Computed values

When ScVO3 (space group R-3) is calculated with r²SCAN+U, the V–O nearest-neighbor distance is 2.01 Å and the Sc–O nearest-neighbor distance is 2.04 Å. We ran r2SCAN meta-GGA on RuZn (space group P4/nmm) and found that its imaginary part of the interband dielectric function at 0.5 eV is 21, its imaginary part of the interband dielectric function at 0.75 eV is 16, its imaginary part of the interband dielectric function at 1 eV is 15, its imaginary part of the interband dielectric function at 1.25 eV is 34, its imaginary part of the interband dielectric function at 1.5 eV is 33 and its imaginary part of the interband dielectric function at 2 eV is 52.